Computed values

Calculations on the band of the Si-O stretch of O bonded to Si and Zn (mixed with the Zn-O stretch of O bonded to Si and Zn; one mode per cell) at the reacting site before the step Zn-O-H* + Hf(NMe2)4 → Zn-O-Hf(NMe2)3* + HNMe2 (earlier: ZnMe2 binds at O-H and loses Me as CH4, then H2O replaces the grafted group's Me with OH, releasing CH4) on hydroxylated (101) face of α-cristobalite SiO$_2$ with 4.9 OH nm⁻² present as single silanols (1.6 nm² cell) with rev-vdW-DF2 (remark: such values missed their lab check in r2SCAN+rVV10) yield a harm. freq. of 1041 cm^-1.